{"formula": "O-deficient site (V_O) with added N close to the a-SiO₂/a-InGaZnO₄ interface", "case": "distance from interface 1 into the amorphous InGaZnO₄: 0.8 Å", "xc": "r2SCAN", "remark": "one site in one model; a lower structure may be missing; not checked against measurements", "N binding energy with EF at the conduction band edge of a-InGaZnO₄ (free-atom reference, positive = bound) [eV]": 4.12}
{"formula": "O-deficient site (V_O) with added N close to the a-Al₂O₃/a-InGaZnO₄ interface", "case": "distance from interface 1 into the amorphous InGaZnO₄: 1.5 Å", "xc": "HSE06", "remark": "one site in one model; the carrier is trapped on other atoms nearby; not checked against measurements", "Eb(N) at constant q = +1 (vs. free N atom, Eb > 0 means bound) [eV]": 3.60, "Eb(N) at constant q = 0 (vs. free N atom, Eb > 0 means bound) [eV]": 3.77}